Task: estimate the PBEsol result for a (110) surface slab of wolfram (W) (thickness t ≈ 9 Å).
Answer: a 3.152 angstrom, b 4.458 angstrom, average nearest-neighbour interatomic distance 2.674 angstrom and vertical distance between the top and bottom atoms 6.561 angstrom